| crystal | symmetry | system | method | remark | result |
|---|---|---|---|---|---|
| LiICl2 | P63/mmc | under an applied pressure of 2 GPa | PBEsol | - | effective mass of electrons 0.46 m0 |
| HgNb3Ta2 | Cmmm | - | r²SCAN+rVV10 | - | density of states within about 0.2 eV of the Fermi energy 0.924 states/eV per atom |
| SnBa2O2S2 | P21/m | - | evGW0@r²SCAN | - | theoretical minimum direct energy gap 4.261 eV |
| Ga2Mn5Ge | I-4m2 | biaxially strained by +1% in the (001) plane | HSE06 | not the ground state | theoretical bandgap energy 0.0 eV |